Simulation summary

[RPBE on r2SCAN geometries] Ta [Im-3m], Be solute (remark: the same calculation in r2SCAN missed its lab check on differences between solutes): equilibrium vacancy-mechanism diffusion activation energy Q, measured from its lowest-energy site = 3.35 eV
[PBEsol on r2SCAN geometries] Hf [P63/mmc], Ti solute (remark: the same calculation in r2SCAN missed its lab check on differences between solutes): equilibrium vacancy-mechanism diffusion activation energy Q, measured from its lowest-energy site = 3.33 eV
[r²SCAN] Au [Fm-3m], Cr solute (remark: this method missed its lab check on differences between solutes): equilibrium vacancy-mechanism diffusion activation energy Q, measured from its lowest-energy site = 1.23 eV
[r²SCAN] Ti [P63/mmc], dissolved Na (remark: this method missed its lab check on differences between solutes; this route is in doubt): equilibrium vacancy-mechanism diffusion activation energy Q, measured from its lowest-energy site = 2.63 eV
[r²SCAN] Nb [Im-3m], dissolved Be (remark: this method missed its lab check on differences between solutes): equilibrium vacancy-mechanism diffusion activation energy Q, measured from its lowest-energy site = 3.41 eV
[r²SCAN] Os [P63/mmc], Hf solute (remark: this method missed its lab check on differences between solutes): equilibrium vacancy-mechanism diffusion activation energy Q, measured from its lowest-energy site = 6.04 eV
[r²SCAN] Re [P63/mmc], Rh solute (remark: this method missed its lab check on differences between solutes): equilibrium vacancy-mechanism diffusion activation energy Q, measured from its lowest-energy site = 5.30 eV
[PBEsol on r2SCAN geometries] Al [Fm-3m], Li solute (remark: the same calculation in r2SCAN missed its lab check on differences between solutes): equilibrium vacancy-mechanism diffusion activation energy Q, measured from its lowest-energy site = 1.40 eV
[RPBE on r2SCAN geometries] Zr [P63/mmc], Nb solute (remark: the same calculation in r2SCAN missed its lab check on differences between solutes): equilibrium vacancy-mechanism diffusion activation energy Q, measured from its lowest-energy site = 2.65 eV
[PBEsol on r2SCAN geometries] W [Pm-3n], Ga solute (remark: the same calculation in r2SCAN missed its lab check on differences between solutes): equilibrium vacancy-mechanism diffusion activation energy Q, measured from its lowest-energy site = 6.35 eV
[RPBE on r2SCAN geometries] Cu [Fm-3m], K solute (remark: the same calculation in r2SCAN missed its lab check on differences between solutes): equilibrium vacancy-mechanism diffusion activation energy Q, measured from its lowest-energy site = 1.00 eV